{"compound": "amorphous SiO2 surface bearing 4.1 OH groups per nm²", "system": "reaction Ru(C6H6)(chd) → Ru(C6H6)* + chd (Ru(C6H6)(chd) = (benzene)(1,3-cyclohexadiene)ruthenium) at a full inhibitor layer of acetic acid (bound by AcOH + OH* → C2H3O2* + H2O; 3.4 per nm²), A = 1.45 nm², P = 10 Pa", "method": "transition-state theory on optB88-vdW//r²SCAN+rVV10", "remark": "not checked against measurements; from a constrained structure, not a true saddle; one patch of a glass that a learned potential made; the constraint may raise the top; the products lie above the transition state; the separated products may be too high; the slab has a lower form; with estimated vibrations", "lg(r_net / s⁻¹) per site, competing pathways excluded, T = 150 °C": -24.4, "lg(r_net / s⁻¹) per site, competing pathways excluded, T = 250 °C": -19.6, "lg(r_net / s⁻¹) per site, competing pathways excluded, T = 350 °C": -16.6}